Ti2GaN in P63/mmc / HISS / density of states within about 0.4 eV of the Fermi level: 0.292 states/eV per atom
PtSiS, (100) surface slab, ~9 Å thick / DFT (PBEsol) / electron affinity: 4.79 eV
rhombohedral vanadium sesquioxide, Fe substituting for vanadium, on 1 of 16 sublattice sites / r²SCAN+rVV10 (remark: doubtful: it includes the strain energy of another functional's geometry) / substitution energy: 2.65 eV
Au10Zn2Bi in No. 2 / DFT (PBEsol) / lattice constant a: 5.456 Å / lattice constant b: 6.920 Å / lattice constant c: 7.223 Å
W2Mo, (101) surface slab, film thickness ~12 Å, {310}-oriented with respect to the parent cubic axes, V in place of the outermost W / optB86b-vdW / work function: 4.00 eV
MgAu2Bi in P4/mmm / DFT (r2SCAN) / formation energy: -0.25 eV/atom
Rb2AgCoCl6 in Fm-3m, S substituting for Cl, 1 in 24 / DD-r²SCANH / net spin moment of the cell: 7 μB / largest spin moment on one atom: 2.422 μB
lithium orthoniobate (Li3NbO4) in No. 139, (100) face, film thickness 10.2 Å / MVS / calculated smallest direct gap: 2.081 eV
HfPtSe2Te2 in P-3m1, neutral Se-on-Te antisite, 24-atom cell, from the pure elements / rVV10 / formation energy: -0.79 eV
filled skutterudite ThRu4P12 / hybrid DFT (HSE06) / calculated widest gap near the Fermi level: 0.380 eV / calculated gap between filled and empty levels: 0.380 eV
V6Mo5Ir in No. 71, neutral Ir antisite on the Mo site (site 2 of 3), 24 atoms per supercell / r²SCAN+D3(BJ)+SOC / density of states within about 0.4 eV of the Fermi level: 0.540 states/eV per atom
Na2ZnPH in P21/m, (100) surface, 12.0 Å film / DFT (PBEsol) / electron affinity: 1.14 eV
FeWO4Cl in P4/nmm / LDA+U (remark: not the ground state) / largest spin moment on one atom: 4.297 μB
ordered Mg0.5Hg0.25Zn0.25S in No. 121 / DFT (PBEsol) / elastic Debye temperature: 265.4 K
FeRhPdZn in No. 216 / hybrid DFT (HSE06) (remark: doubtful: it includes the strain energy of another functional's geometry) / formation energy: -0.55 eV/atom
CuNbO3 in P-1 / DFT (PBEsol) (remark: without LO-TO splitting) / highest zone-center phonon: 701 cm-1